an added oxygen atom in amorphous ZrB<sub>2</sub> (most favorable site in a single supercell, 2.07, 2.08, 2.08 and 2.10 Å from nearby Zr atoms, zero-point energy not included) was studied in r2SCAN (remark: not checked against measurements; a cell of the glass isn't fully settled; a learned potential made the glass), where its E<sub>sol</sub> (most stable site, per atom, vs. triplet O<sub>2</sub> gas) equals -4.04 eV.
Within RPBE on rescaled r²SCAN geometries, an added nitrogen atom in amorphous Ru<sub>70</sub>Ta<sub>30</sub> (averaged over cells, excluding ZPE) (remark: not checked against measurements; the glass itself settled at a site, which makes this unsure; a most stable site has a host atom moved to another place, and a lower one may have been missed; a learned potential made the glass) is found to have a solution energy E<sub>sol</sub> at the lowest-energy site (per atom, referenced to N<sub>2</sub> gas) of -0.61 eV.
Within PBEsol on rescaled r²SCAN geometries, an added oxygen atom in amorphous Ni<sub>50</sub>Zr<sub>50</sub> (in a single cell, at the most stable site, nearest Zr atoms at 2.25, 2.26, 2.27, 2.34, 2.34, 2.39 Å, bare DFT energy without ZPE) (remark: not checked against measurements; a site's energy may be too low, if the glass itself settled; a most stable site has a host atom moved to another place, and a lower one may have been missed; a learned potential made the glass) is found to have an E<sub>sol</sub> (most stable site, per atom, vs. triplet O<sub>2</sub> gas) of -5.05 eV.
an added oxygen atom in amorphous VN (begun with parallel moments, in one cell, at the most stable site, with nearby atoms V 1.92, V 1.95, V 2.00, V 2.08 Å away, without zero-point energy) was studied in r²SCAN on rescaled PBEsol geometries (remark: not checked against measurements; this functional tends to overestimate metals' moments; the glass itself settled at a site, which makes this unsure; a learned potential made the glass), where its E<sub>sol</sub> (most stable site, per atom, vs. triplet O<sub>2</sub> gas) equals -3.20 eV.
Within r2SCAN, an extra Br atom in amorphous Ta36Si14N50 (in one cell, at the most stable site, with nearby atoms Ta 2.63, Si 2.69, N 2.70, N 2.72, N 2.80, N 2.81, Ta 2.84, Ta 2.87, N 2.88, N 2.93, Ta 3.09 Å away, without zero-point energy) (remark: not checked against measurements; the glass itself settled at a site, which makes this unsure; a learned potential made the glass) is found to have a solution energy E<sub>sol</sub> at the lowest-energy site (per atom, referenced to Br<sub>2</sub> gas) of 0.92 eV.
Within PBEsol on rescaled r²SCAN geometries, an added nitrogen atom in amorphous W<sub>36</sub>Si<sub>14</sub>N<sub>50</sub> (averaged over cells, excluding ZPE) (remark: not checked against measurements; the glass itself settled at a site, which makes this unsure; a learned potential made the glass) is found to have a solution energy E<sub>sol</sub> at the lowest-energy site (per atom, referenced to N<sub>2</sub> gas) of -1.50 eV.
Within r2SCAN, an added hydrogen atom in amorphous Ru<sub>37</sub>Ta<sub>37</sub>N<sub>26</sub> (one model cell, minimum-energy site, neighbouring Ru (1.74, 1.75 Å) and Ta (2.17 Å), no ZPE) (remark: not checked against measurements; a learned potential made the glass) is found to have a solution energy E<sub>sol</sub> at the lowest-energy site (per atom, referenced to H<sub>2</sub> gas) of -0.19 eV.
an added argon atom in amorphous Ru<sub>50</sub>Ta<sub>50</sub> (in one cell, at the most stable site, with nearby atoms Ru 2.44, Ru 2.67, Ta 2.67, Ru 2.75, Ta 2.75, Ta 2.77 Å away, without zero-point energy) was studied in r2SCAN (remark: not checked against measurements; a site's energy may be too low, if the glass itself settled; a most stable site has a host atom moved to another place, and a lower one may have been missed; a learned potential made the glass), where its ΔE<sub>sol</sub>,min per atom (Ar gas reference) equals 6.21 eV.